r²SCAN+rVV10 run on YAuS2 (R-3m) finished: field gradient Vzz (Y) = 2.40 ×10²¹ V/m², field gradient's asymmetry (Y) = 0.00, field gradient Vzz (S) = 7.26 ×10²¹ V/m², field gradient's asymmetry (S) = 0.00, quadrupole coupling size (S) = 12.2 MHz, highest NQR line (S) = 6.09 MHz
DFT-r2SCAN run on Bi6VO12 (R-3) finished: absorption of a small sphere in water (400 to 700 nm) = 11 μm²/μm³, absorption of a small sphere in water (700 to 1350 nm) = 3.1 μm²/μm³
r²SCAN+rVV10 run on C10H8N2O2S2Sn (P-1) finished: energy above hull = 358 meV/atom, cohesive energy = 4.88 eV/atom, density = 2.08 g/cm³, formation energy with spin-orbit coupling = -0.056 eV/atom
DFT-r2SCAN run on TiNb6Ga (Amm2) finished: elastic constant (C44) = 20.6 GPa, elastic constant (C55) = 42.3 GPa, elastic constant (C66) = 39.6 GPa
DFT-HSE06 run on silicon(IV) sulfide (P2_1/c) finished: computed least direct gap = 4.12 eV, computed band gap with spin-orbit coupling = 4.12 eV
DFT-r2SCAN run on Mg3RhAl3Si2 (P-62m) finished: nearest neighbours (Al–Si) = 2.57 Å, nearest neighbours (Rh–Al) = 2.57 Å, nearest neighbours (Mg–Rh) = 2.70 Å
DFT-r2SCAN run on C14 TbOs2 finished: mean Bader basin volume (Tb) = 15.0 Å³, mean Bader basin volume (Os) = 19.3 Å³
DFT-r2SCAN run on BaSr2Zn6 (P6/mmm) finished: plasma frequency = 4.95 eV, rms Fermi velocity = 5.93 ×10⁵ m/s, resistivity times mean free path = 13.2 ×10⁻¹⁶ Ω m², lowest plasma frequency = 4.76 eV, highest plasma frequency = 5.05 eV, resistivity times mean free path along best axis = 12.4 ×10⁻¹⁶ Ω m²